Compound, Symmetry, Method, Result
intermetallic NbRu3Al2, P-3m1, PET-OMAD-S (machine-learned potential), lowest optical phonon at the zone centre (negative if imaginary) 174.7 cm⁻¹
Sc2GaN3, P-3m1, PET-OMat-S+D3(BJ) (machine-learned potential), volume 11 Å³ per atom
HfSnO4 (hafnium tin oxide), I4_1md, GGA-PBE, volume 13 Å³ per atom
TaNbC2, P4/mmm, GGA-PBEsol, lattice constant a 3.145 Å; lattice constant c 4.441 Å; density 11.26 g/cm³; mean distance to the nearest neighbour 2.221 Å